## a single Ru adatom on Ta(100)
r2SCAN+rVV10 results
distance to the closest Ta atom at the energetically most favorable site: 2.57 angstrom
zad − z_top(clean) at the lowest-energy site: 1.43 angstrom
atoms-in-molecules (AIM) charge at the lowest-energy site: -1.20 e
adatom local spin magnetic moment, magnitude, by Hirshfeld analysis at the energetically most favorable site: 0.00 μB